DFT results

1. amorphous HfO2 with 6.7 OH per nm², carrying the product of O-H* + MoOF4 → O-MoOF3* + HF, H2 adsorbed, 1.19 nm² cell: HSE06-D3(BJ)//r2SCAN+rVV10 (remark: not checked against measurements; one patch of a glass that a learned potential made; the precursor's own reaction is doubtful) adsorption energy for molecular (undissociated) adsorption, negative if favourable -0.11 eV
2. TiN(111) with F adsorbed at full coverage in the would-be N positions of the next layer, tricarbonyl(2,3-dimethylbutadiene)ruthenium adsorbed, simulation cell cross-section 0.93 nm²: rev-vdW-DF2//r2SCAN+rVV10 (remark: not checked against measurements) adsorption energy for molecular (undissociated) adsorption, negative if favourable -0.46 eV
3. amorphous SiO2 film surface with an areal OH density of 4.1/nm², dicarbonyl(cyclopentadienyl)cobalt adsorbed on a full inhibitor layer of bis(dimethylamino)dimethylsilane (bound by SiMe2(NMe2)2 + H* → SiC4H12N* + C2H7N; 2.1 per nm²), less one molecule per cell,, simulation cell cross-section 1.45 nm²: HSE06-D3(BJ)//r2SCAN+rVV10 (remark: not checked against measurements; one patch of a glass that a learned potential made; the reference layer relaxed to a lower form; the slab has a lower form) adsorption energy for molecular (undissociated) adsorption, negative if favourable -0.69 eV